First-principles data

WP3O9 (Cc) by r²SCAN+U => average on-site harmonic force constant for tungsten 409 N/m, average on-site harmonic force constant for phosphorus 1044 N/m, average on-site harmonic force constant for oxygen 408 N/m
AgSeF₆ (Fm3̄m, No. 225) by r2SCAN => average on-site harmonic force constant for silver 114 N/m, average on-site harmonic force constant for selenium 489 N/m, average on-site harmonic force constant for fluorine 70 N/m
Ba6PtRu2O12Cl2 (P-3m1) by r2SCAN => average on-site harmonic force constant for barium 86 N/m, average on-site harmonic force constant for platinum 703 N/m, average on-site harmonic force constant for ruthenium 598 N/m, average on-site harmonic force constant for oxygen 178 N/m, average on-site harmonic force constant for chlorine 30 N/m
BiGaCrO6 (P42nm) by r2SCAN => average on-site harmonic force constant for bismuth 416 N/m, average on-site harmonic force constant for gallium 227 N/m, average on-site harmonic force constant for chromium 359 N/m, average on-site harmonic force constant for oxygen 206 N/m
SrV₄O₉ (P4/n, No. 85) by r²SCAN+U => average on-site harmonic force constant for strontium 121 N/m, average on-site harmonic force constant for vanadium 569 N/m, average on-site harmonic force constant for oxygen 250 N/m
GdPS₄ (I4₁/acd, No. 142) by r2SCAN => average on-site harmonic force constant for gadolinium 103 N/m, average on-site harmonic force constant for phosphorus 395 N/m, average on-site harmonic force constant for sulfur 152 N/m
Sr2ZrVO6 (P-1) by r²SCAN+U => average on-site harmonic force constant for strontium 97 N/m, average on-site harmonic force constant for zirconium 373 N/m, average on-site harmonic force constant for vanadium 346 N/m, average on-site harmonic force constant for oxygen 174 N/m
NiBSe₃ (C2/m, No. 12) by r²SCAN+rVV10 => average on-site harmonic force constant for nickel 231 N/m, average on-site harmonic force constant for boron 243 N/m, average on-site harmonic force constant for selenium 162 N/m
Sr₃Ga₃NbSi₂O₁₄ (P321, No. 150) by r2SCAN => average on-site harmonic force constant for strontium 109 N/m, average on-site harmonic force constant for gallium 365 N/m, average on-site harmonic force constant for niobium 464 N/m, average on-site harmonic force constant for silicon 737 N/m, average on-site harmonic force constant for oxygen 268 N/m
Cd2Ru2O7 (Fd-3m) by r2SCAN => average on-site harmonic force constant for cadmium 120 N/m, average on-site harmonic force constant for ruthenium 486 N/m, average on-site harmonic force constant for oxygen 191 N/m
Ga₂Al₄O₉ (P3̄c1, No. 165) by r2SCAN => average on-site harmonic force constant for gallium 312 N/m, average on-site harmonic force constant for aluminum 327 N/m, average on-site harmonic force constant for oxygen 283 N/m
Lu₂Zr₂O₇ (C2/m, No. 12) by r2SCAN => average on-site harmonic force constant for lutetium 244 N/m, average on-site harmonic force constant for zirconium 474 N/m, average on-site harmonic force constant for oxygen 203 N/m
KH (Fm-3m) by r2SCAN => average on-site harmonic force constant for potassium 28 N/m, average on-site harmonic force constant for hydrogen 22 N/m
Li₃As (P6₃/mmc, No. 194) by r2SCAN => average on-site harmonic force constant for lithium 46 N/m, average on-site harmonic force constant for arsenic 95 N/m
As₂TeSe₂ (C2/m, No. 12) by r²SCAN+rVV10 => average on-site harmonic force constant for arsenic 104 N/m, average on-site harmonic force constant for tellurium 93 N/m, average on-site harmonic force constant for selenium 90 N/m
ordered CdSnSb₀.₅P₁.₅ (C2, No. 5) by r²SCAN+rVV10 => average on-site harmonic force constant for cadmium 89 N/m, average on-site harmonic force constant for tin 169 N/m, average on-site harmonic force constant for antimony 145 N/m, average on-site harmonic force constant for phosphorus 150 N/m
Cu₂SO₄ (C2/c, No. 15) by r2SCAN => average on-site harmonic force constant for copper 120 N/m, average on-site harmonic force constant for sulfur 1108 N/m, average on-site harmonic force constant for oxygen 346 N/m
Ca₃Ga₂Ge₃O₁₂ garnet by r2SCAN => average on-site harmonic force constant for calcium 148 N/m, average on-site harmonic force constant for gallium 257 N/m, average on-site harmonic force constant for germanium 568 N/m, average on-site harmonic force constant for oxygen 244 N/m
Ba3MnRu2O9 (P-3m1) by r²SCAN+U => average on-site harmonic force constant for barium 110 N/m, average on-site harmonic force constant for manganese 117 N/m, average on-site harmonic force constant for ruthenium 496 N/m, average on-site harmonic force constant for oxygen 159 N/m
tetragonal CsN₃ (I4/mcm, No. 140) by r2SCAN => average on-site harmonic force constant for cesium 29 N/m, average on-site harmonic force constant for nitrogen 662 N/m
SrAsF₅ (Pbcm, No. 57) by r2SCAN => average on-site harmonic force constant for strontium 107 N/m, average on-site harmonic force constant for arsenic 321 N/m, average on-site harmonic force constant for fluorine 104 N/m
BaSiO₃ (C2/c, No. 15) by r2SCAN => average on-site harmonic force constant for barium 105 N/m, average on-site harmonic force constant for silicon 738 N/m, average on-site harmonic force constant for oxygen 292 N/m
Ca₃Mn₂Ge₃O₁₂ garnet (I4₁/a, No. 88) by r²SCAN+U => average on-site harmonic force constant for calcium 137 N/m, average on-site harmonic force constant for manganese 305 N/m, average on-site harmonic force constant for germanium 550 N/m, average on-site harmonic force constant for oxygen 230 N/m
Cu2ZnMnTe4 (I-42m) by r²SCAN+rVV10 => average on-site harmonic force constant for copper 82 N/m, average on-site harmonic force constant for zinc 81 N/m, average on-site harmonic force constant for manganese 108 N/m, average on-site harmonic force constant for tellurium 112 N/m